DFT results

According to r²SCAN, YZr₂N₃(001) surface [#123] has a surface formation energy of 1.03 J/m^2.
At the r2SCAN+U level, ordered Na₄.₅Li₁.₅Fe₃P₄O₁₆ [#146] shows a G of 26 GPa and an elastic modulus (E) of 62 GPa.
At the r²SCAN level, Pd₃S₈(10-11) surface [#148] shows a surface formation energy of 0.31 J/m^2.
At the HSE06 level, GeSiSe₃ [#12] shows a computed electronic band gap of 1.54 eV.
At the r2SCAN+rVV10 level, Ag7TlSe [P4/nmm] shows a density ρ of 9.84 g/cm^3, an energy relative to competing phases of 16 meV per atom, an atomisation energy per atom of 3.11 eV atom⁻¹ and a N(E_F) of 0.26 per eV per atom.
At the HSE06 level, KBeN [#139] shows a computed electronic band gap of 1.98 eV.
According to G₀W₀@r2SCAN, Zn₂GaPN₄ [#31] has a G₀W₀ onset energy for fast impact ionization by hot electrons of 10.3 eV, a computed G0W0 band gap used for the impact ionization rates of 3.90 eV, a G0W0 onset of fast hole-initiated impact ionisation of 8.5 eV and a G0W0 quasiparticle lifetime of electrons 15 eV above the conduction band minimum of 1.53 fs.
According to anisotropic Eliashberg theory in r2SCAN, Hf₆NbN₈ [#225] has an anisotropic Eliashberg T_c (r2SCAN) of 12.6 K.